Calculated properties

compound	symmetry	case	method	remark	work function [eV]
CrMn2Si	P4/mmm	(110) surface, 3.9 Å film	DFT-PBEsol	doubtful	4.86
Fe2Pt2Ni3	I4/mmm	(101)-oriented surface, 7.8 Å thin film	DFT-PBEsol	-	4.77
Nb4VC5	-	(110) film, about 9 Å thick ({321} on the underlying cubic axes), with Mo for the outermost Nb	hybrid DFT (HSE06)	-	3.90
RhCu4Al5	-	(110) thin film, slab thickness ca. 9 Å, Miller indices {310} in the underlying cubic lattice, Co substitution at the outermost Cu positions	HSEsol	doubtful	4.19
Mg4PdAu2	R-3m	(0001)-oriented surface, 14.6 Å thin film	r2SCAN+SOC	doubtful	3.45
SrCaGa2	-	(010) film, about 8 Å thick (on the ordered crystal's own axes), with Cd for the outermost Ca	hybrid DFT (HSE06)	-	3.36
Ta7Cr6	-	(10-11) thin film, ~8 Å thick	hybrid DFT (HSE06)	-	4.05
Zr3PtPd2Al3	P-62m	(10-10) surface, 17.9 Å film	HISS	-	3.58